Computed values

Formula  Space group  System  Functional  WF [eV]
tetragonal CrMnIr₂ (111) surface  P4/mmm, No. 123  top layer CrMnIr₂, then CrMnIr₂  DFT (r2SCAN)  4.82
tetragonal ZnSnBi₂ (101) surface  I4̄2d, No. 122  top layer Bi, then Zn  r2SCAN+rVV10  4.30